Calculated properties

pentaniobium trisilicide in Fmmm, antimony atom occupying a silicon lattice site (site 3 of 3), 1 in 12
functional: GGA-PBEsol
energy of substitution: 2.62 eV

IrBi2 in C2/m
functional: GGA-PBEsol
DOS near EF (about ±0.2 eV): 0.505 states/eV per atom
G_VRH: 16.77 GPa
Young's modulus (Voigt–Reuss–Hill average): 45.43 GPa
Poisson's ratio νH in the Hill approximation: 0.354
polycrystalline longitudinal sound velocity: 2.355 km/s
shear sound speed (polycrystalline): 1.119 km/s

CaLa2Ru in C2/m
functional: GGA-PBEsol
DOS near EF (about ±0.4 eV): 0.841 states/eV per atom

(010) silver antimony sulfide surface in Pnma, 9.6 Å film
functional: GGA-PBEsol
surface formation energy: 0.27 J/m2

Sn2GeTe4 in P-1, Al substituting for Sn, 1 in 10
functional: GGA-PBEsol
energy of substitution: -0.26 eV

HfNbPtS6 in P3m1, neutral antisite sulfur on the hafnium sublattice, 36-atom cell, from the pure elements
functional: rVV10
energy of formation: 6.22 eV

Hf2Zr2VS10 in P3m1, bromine atom occupying a sulfur lattice site (site 2 of 10), 1 in 30
functional: HSE06+D3(BJ)
remark: doubtful: the moment doesn't fit the electron count, so bands are partly filled on this k-mesh
calculated energy gap between occupied and unoccupied states: 0.000 eV
total spin moment per cell: 2.5 Bohr magnetons
highest spin moment of any atom: 1.485 Bohr magnetons

(11-20) VMoC surface in P3m1, 7.4 Å film
functional: HSEsol
calculated VBM–CBM gap: 0.00 eV
measured: bulk VMoC (hexagonal): band gap = 0 eV (a metal, no gap)

Ga3Al2P4Sb in Imm2, neutral antisite phosphorus on the gallium sublattice (site 1 of 3), 50-atom cell, from the pure elements
functional: r2SCAN+rVV10
energy of formation: 2.99 eV

Sc6As3PS2 in P-1
functional: mBEEF
DOS near EF (about ±0.4 eV): 0.298 states/eV per atom

MgYGe in I4/mmm, aluminum atom occupying a germanium lattice site, 1 in 10
functional: r2SCAN+SOC
DOS near EF (about ±0.4 eV): 0.356 states/eV per atom

Li3LaNb4O12 in Im-3
functional: r²SCAN
DOS near EF (about ±0.4 eV): 0.197 states/eV per atom

CaPt3Si in I4mm, (100) surface, 8.0 Å film
functional: r²SCAN
calculated VBM–CBM gap: 0.00 eV

(101) VCr4Al surface in P4/mmm, 10.9 Å film
functional: GGA-PBEsol
average nearest-neighbour interatomic distance: 2.357 Å
film thickness measured between the outermost atomic centers: 9.590 Å
shortest interatomic distance: 2.140 Å

Mn4BeSn7 in Imm2, far pair
functional: SOGGA
DOS near EF (about ±0.4 eV): 0.581 states/eV per atom
spin polarization near EF: -23.43 %
highest spin moment of any atom: 2.287 Bohr magnetons

(11-20) In2AlNAs2 surface in P3m1, 5.9 Å film
functional: r²SCAN
E_vac − E_CBM: 4.47 eV